Computed values

With r2SCAN, we obtain for Ca4Zr4TiGe7O28 (P1) a crystal density of 4.27 g/cm^3, an E_hull (compound itself excluded from the hull) of 15 meV atom⁻¹ and a cohesive energy of the solid of 6.01 eV atom⁻¹.

Calculations on neutral V_N in N2TiZr2 (C2/m, no. 12) with r2SCAN yield a total magnetic moment change ΔM upon vacancy formation of 0.00 μB.

Calculations on Ba3O9W2 (R-3c, no. 167) with r²SCAN+rVV10 yield a formation energy from the elements of -2.98 eV atom⁻¹.

Calculations on the (11-3) surface plane of Ag3AuCd (P2_1/m, no. 11) with r2SCAN yield a work function of 4.37 eV.

Calculations on the (141) surface of Cs3TlBi2 (Ibam) with r²SCAN+rVV10 yield a specific surface energy of 0.24 J/m^2.

Calculations on F4HKOTe (P2_1, no. 4) with HSE06 yield a calculated minimum direct band gap of 6.97 eV and a calculated band gap with SOC of 6.71 eV.

With PBEsol, we obtain for TiCoSi (Pnma) a mean atomic volume of 12.6 Å^3/atom.

Calculations on GaLa2N3 (C2/c, no. 15) with r²SCAN+rVV10 yield a calculated band gap of 2.07 eV.

Calculations on ordered MgTe0.5Se0.5 (R3m, no. 160) with HSE06+D3 yield a magnetization M of 0.00 μB per atom.

Calculations on the (001) surface plane of Cu3InO6 (Cmmm, no. 65) with r2SCAN yield a specific surface energy of 1.06 J/m^2.

With PBEsol, at the ground state's structure, we obtain for GGG (Gd3Ga5O12) (Ia-3d, no. 230) a Ce(III) 5d level depth below EC (est.) of -0.41 eV.

Calculations on the (103) surface plane of CuMnNiO4 (P4_122, no. 91) with r²SCAN+U (remark: may be polar) yield a specific surface energy of 1.45 J/m^2.

Calculations on Al15O48PdW8 (C2, no. 5) with HSE06 yield a calculated band gap of 1.90 eV.

With r²SCAN, against HSE06's band edges, we obtain for Pd_Si in β-carborundum a donor energy level below the bottom of the conduction band of 0.99 eV, an acceptor energy level EA measured from the top of the valence band of 1.76 eV and an ionization energy of the deepest defect level, measured from the nearer band edge of 0.99 eV.

With r2SCAN, we obtain for Fe3Ir5 (Cmmm, no. 65) a mean atomic volume of 13.6 Å^3/atom.

Calculations on neutral V_Pd in CuPdSr (Imma, no. 74) (Pd-rich) with r2SCAN yield a ΔEf of 2.10 eV.